First-principles data

Q: What does HISS give for Ta substituting for Hf adjacent to Sn substituting for Hf in monoclinic hafnia [P2_1/c] (net spin 0 μB at charge -1 and 1 μB at charge -2, in a metastable form at charge -1) (remark: such values missed their lab check)?
A: The relaxation energy in charge state -1, from the equilibrium geometry of charge state -2 is 0.97 eV, the Huang–Rhys S of the final charge state -1 after a vertical transition at the geometry of charge state -2 is 18, the effective mode energy in charge state -1, one-dimensional -1/-2 configuration coordinate is 47 meV, the relaxation energy in charge state -2, from the equilibrium geometry of charge state -1 is 0.96 eV, the Huang–Rhys S of the final charge state -2 after a vertical transition at the geometry of charge state -1 is 18 and the effective mode energy in charge state -2, one-dimensional -1/-2 configuration coordinate is 45 meV.

Task: estimate the DFT (r2SCAN) result for an O vacancy defect adjacent to C substituting for Si in low quartz (silica) (net spin 0 μB at charge 0 and 1 μB at charge -1, in a metastable form at charge -1) (remark: such values missed their lab check).
Answer: relaxation energy in charge state 0, from the equilibrium geometry of charge state -1 2.10 eV

Task: estimate the DFT (r2SCAN) result for interstitial H adjacent to Y substituting for Zr in ordered Hf0.5Zr0.5O2 [Pc] (net spin 0 μB at charge 0 and 1 μB at charge -1) (remark: one charge is never the lowest (negative U); one charge would lose its carrier to a band; such values missed their lab check).
Answer: relaxation energy in charge state 0, from the equilibrium geometry of charge state -1 1.17 eV, Huang–Rhys S of the final charge state 0 after a vertical transition at the geometry of charge state -1 23, effective mode energy in charge state 0, one-dimensional 0/-1 configuration coordinate 46 meV and effective mode energy in charge state -1, one-dimensional 0/-1 configuration coordinate 40 meV

Task: estimate the HISS result for Ta substituting for Al in wurtzite aluminum nitride [P6_3mc] (net spin 1 μB at charge +1 and 2 μB at charge 0) (remark: such values missed their lab check).
Answer: relaxation energy in charge state +1, from the equilibrium geometry of charge state 0 0.84 eV, Huang–Rhys S of the final charge state +1 after a vertical transition at the geometry of charge state 0 18, effective mode energy in charge state +1, one-dimensional +1/0 configuration coordinate 39 meV, relaxation energy in charge state 0, from the equilibrium geometry of charge state +1 0.82 eV, Huang–Rhys S of the final charge state 0 after a vertical transition at the geometry of charge state +1 18 and effective mode energy in charge state 0, one-dimensional +1/0 configuration coordinate 38 meV

Q: What does DD-r²SCAN give for As on Si's site next to Sc on Si's site in 4H-SiC [P63mc] (on the hexagonal site of Si and the quasi-cubic site of Si, net spin 1 μB at charge +1 and 0 μB at charge 0) (remark: such values missed their lab check)?
A: The relaxation energy in charge state +1, from the equilibrium geometry of charge state 0 is 0.38 eV, the Huang–Rhys S of the final charge state +1 after a vertical transition at the geometry of charge state 0 is 6.7, the effective mode energy in charge state +1, one-dimensional +1/0 configuration coordinate is 49 meV, the relaxation energy in charge state 0, from the equilibrium geometry of charge state +1 is 0.47 eV, the Huang–Rhys S of the final charge state 0 after a vertical transition at the geometry of charge state +1 is 8.0 and the effective mode energy in charge state 0, one-dimensional +1/0 configuration coordinate is 52 meV.

Task: estimate the hybrid DFT (HSE06) result for a N vacancy defect adjacent to Ti substituting for Si in β-silicon nitride [P6_3/m] (on the N site with 3 Si neighbours at a mean 1.73 Å, net spin 0 μB at charge +1 and 1 μB at charge 0) (remark: such values missed their lab check).
Answer: relaxation energy in charge state +1, from the equilibrium geometry of charge state 0 0.79 eV, Huang–Rhys S of the final charge state +1 after a vertical transition at the geometry of charge state 0 14, effective mode energy in charge state +1, one-dimensional +1/0 configuration coordinate 48 meV, relaxation energy in charge state 0, from the equilibrium geometry of charge state +1 0.79 eV, Huang–Rhys S of the final charge state 0 after a vertical transition at the geometry of charge state +1 13 and effective mode energy in charge state 0, one-dimensional +1/0 configuration coordinate 49 meV

Task: estimate the HISS result for a substitutional Cd dopant in carbon [Fd-3m] (net spin 1 μB at charge -1 and 0 μB at charge -2) (remark: such values missed their lab check).
Answer: relaxation energy in charge state -1, from the equilibrium geometry of charge state -2 0.12 eV, Huang–Rhys S of the final charge state -1 after a vertical transition at the geometry of charge state -2 1.9, effective mode energy in charge state -1, one-dimensional -1/-2 configuration coordinate 60 meV, relaxation energy in charge state -2, from the equilibrium geometry of charge state -1 0.12 eV, Huang–Rhys S of the final charge state -2 after a vertical transition at the geometry of charge state -1 1.9 and effective mode energy in charge state -2, one-dimensional -1/-2 configuration coordinate 61 meV

Q: What does DD-r²SCAN give for interstitial Cr adjacent to a substitutional Al dopant in diamond cubic silicon (net spin 4 μB at charge +1 and 5 μB at charge 0) (remark: such values missed their lab check)?
A: The relaxation energy in charge state +1, from the equilibrium geometry of charge state 0 is 0.06 eV, the Huang–Rhys S of the final charge state +1 after a vertical transition at the geometry of charge state 0 is 2.5, the effective mode energy in charge state +1, one-dimensional +1/0 configuration coordinate is 23 meV, the relaxation energy in charge state 0, from the equilibrium geometry of charge state +1 is 0.07 eV, the Huang–Rhys S of the final charge state 0 after a vertical transition at the geometry of charge state +1 is 2.8 and the effective mode energy in charge state 0, one-dimensional +1/0 configuration coordinate is 24 meV.

Q: What does DFT (r2SCAN) give for B on Ga's site next to Fe on Ga's site in wurtzite GaN [P63mc] (net spin 5 μB at charge 0 and 4 μB at charge -1) (remark: such values missed their lab check)?
A: The relaxation energy in charge state 0, from the equilibrium geometry of charge state -1 is 0.48 eV, the Huang–Rhys S of the final charge state 0 after a vertical transition at the geometry of charge state -1 is 7.7, the effective mode energy in charge state 0, one-dimensional 0/-1 configuration coordinate is 55 meV, the relaxation energy in charge state -1, from the equilibrium geometry of charge state 0 is 0.46 eV, the Huang–Rhys S of the final charge state -1 after a vertical transition at the geometry of charge state 0 is 7.6 and the effective mode energy in charge state -1, one-dimensional 0/-1 configuration coordinate is 53 meV.

Q: What does DFT (r2SCAN) give for Bi substituting for Ga in monoclinic gallium(III) oxide (on the Ga site with 6 O neighbours at a mean 2.00 Å, net spin 0 μB at charge +2 and 1 μB at charge +1) (remark: such values missed their lab check)?
A: The relaxation energy in charge state +2, from the equilibrium geometry of charge state +1 is 1.03 eV, the Huang–Rhys S of the final charge state +2 after a vertical transition at the geometry of charge state +1 is 22, the effective mode energy in charge state +2, one-dimensional +2/+1 configuration coordinate is 40 meV, the relaxation energy in charge state +1, from the equilibrium geometry of charge state +2 is 1.10 eV, the Huang–Rhys S of the final charge state +1 after a vertical transition at the geometry of charge state +2 is 25 and the effective mode energy in charge state +1, one-dimensional +2/+1 configuration coordinate is 38 meV.

Q: What does DD-r²SCAN give for a Ga vacancy defect adjacent to Hf substituting for In in IGZO [P2/m] (with its cations ordered, on the In site with 6 O neighbours at a mean 2.19 Å, net spin 0 μB at charge +2 and 1 μB at charge +1, in a metastable form at charge +2 and +1) (remark: the same atoms are lower as another defect; the spin is unsure; may be a broken-symmetry spin state; such values missed their lab check)?
A: The relaxation energy in charge state +2, from the equilibrium geometry of charge state +1 is 1.06 eV, the Huang–Rhys S of the final charge state +2 after a vertical transition at the geometry of charge state +1 is 39, the effective mode energy in charge state +2, one-dimensional +2/+1 configuration coordinate is 22 meV, the relaxation energy in charge state +1, from the equilibrium geometry of charge state +2 is 1.39 eV, the Huang–Rhys S of the final charge state +1 after a vertical transition at the geometry of charge state +2 is 42 and the effective mode energy in charge state +1, one-dimensional +2/+1 configuration coordinate is 29 meV.

Task: estimate the DD-r²SCAN result for As substituting for O in sapphire (aluminum oxide) (net spin 1 μB at charge +4 and 0 μB at charge +3) (remark: it has rearranged away from the named sites; an unsure charge correction; such values missed their lab check).
Answer: relaxation energy in charge state +4, from the equilibrium geometry of charge state +3 1.71 eV, Huang–Rhys S of the final charge state +4 after a vertical transition at the geometry of charge state +3 48, effective mode energy in charge state +4, one-dimensional +4/+3 configuration coordinate 30 meV, relaxation energy in charge state +3, from the equilibrium geometry of charge state +4 1.70 eV, Huang–Rhys S of the final charge state +3 after a vertical transition at the geometry of charge state +4 31 and effective mode energy in charge state +3, one-dimensional +4/+3 configuration coordinate 48 meV

Q: What does HISS give for P substituting for O in B4 zinc oxide (net spin 0 μB at charge +3 and 1 μB at charge +2, in a metastable form at charge +3) (remark: the same atoms are lower as another defect; a lower electronic state was found; it has rearranged away from the named sites; one charge is never the lowest (negative U); such values missed their lab check)?
A: The relaxation energy in charge state +3, from the equilibrium geometry of charge state +2 is 2.75 eV.

Task: estimate the hybrid DFT (HSE06) result for an As vacancy defect adjacent to Se substituting for As in ZB gallium arsenide (net spin 1 μB at charge +1 and 0 μB at charge 0) (remark: one charge is never the lowest (negative U); such values missed their lab check).
Answer: relaxation energy in charge state 0, from the equilibrium geometry of charge state +1 0.39 eV

Task: estimate the DD-r²SCAN result for Se substituting for O in bixbyite indium(III) oxide [Ia-3] (net spin 0 μB at charge +2 and 1 μB at charge +1) (remark: one charge is never the lowest (negative U); from an extrapolated curve; such values missed their lab check).
Answer: relaxation energy in charge state +1, from the equilibrium geometry of charge state +2 1.60 eV and Huang–Rhys S of the final charge state +1 after a vertical transition at the geometry of charge state +2 67